We ran r²SCAN+rVV10 on Sr2MnTeO6 (I4/m) (remark: not the ground state) and found that its maximum site-projected spin moment is 4.306 μ_B.
When CaReF6 (R-3, No. 148) (+2% equibiaxial strain in (11-20)) is calculated with hybrid DFT (HSE06), the maximum site-projected spin moment is 1.812 μ_B, the strain energy is 2.485 meV per atom and the mean in-plane stress σ_∥ (positive = tensile) is 1.446 GPa.
When NiSnF6 (R-3, No. 148) (-2% uniaxial strain parallel to [0001]) is calculated with LAK, the maximum site-projected spin moment is 1.805 μ_B.
When Cs2NaMoF6 (Fm-3m) is calculated with mBEEF, the maximum site-projected spin moment is 2.606 μ_B.